Calculated properties

Y4SeTe5 in C2/m, No. 12
functional: SG4
density of states within about 0.2 eV of the Fermi level: 0.160 states/eV per atom

Hf2AuAl in I4/mmm, No. 139
functional: WC
density of states within about 0.2 eV of the Fermi level: 0.884 states/eV per atom
mean Fermi velocity: 4.210 10⁵ m/s

Ti3SSe2Te3 in P3m1, No. 156, on the lattice of Hf3SSe2Te3
functional: r2SCAN+rVV10
density of states within about 0.2 eV of the Fermi level: 0.340 states/eV per atom

A15 V3Ir, +4.5% shear strain between [110] and [001]
functional: DFT (PBEsol)
remark: doubtful
density of states within about 0.2 eV of the Fermi level: 0.732 states/eV per atom

ScNb3C2P2 in P3m1, No. 156, -0.5% uniaxial strain along [1-100]
functional: r2SCAN+D3(BJ)
density of states within about 0.2 eV of the Fermi level: 0.222 states/eV per atom

ZrPdAuIn in F-43m, -2% biaxial strain in the (111) plane
functional: DFT (LDA)
density of states within about 0.2 eV of the Fermi level: 0.446 states/eV per atom
mean Fermi velocity: 5.760 10⁵ m/s

MgSnSSe in P2/m, No. 10, at 9 GPa
functional: DFT (LDA)
density of states within about 0.2 eV of the Fermi level: 0.093 states/eV per atom

Hf2Zr3N4 in P-3m1, No. 164
functional: DFT (r2SCAN)
remark: doubtful
density of states within about 0.2 eV of the Fermi level: 0.382 states/eV per atom